Within HSE06 on r2SCAN geometries, an In atom (bonded to 6 O at 2.11 to 2.22 Å) in a-InGaZnO₄ cooled at a rate of 270 × 10¹² K/s (melt-quench model no. 4, without defects) (remark: such values missed their lab check, which had only other elements; a learned potential made the glass) is found to have a ¹¹⁵In NMR quadrupolar coupling parameter C_Q of 179 MHz.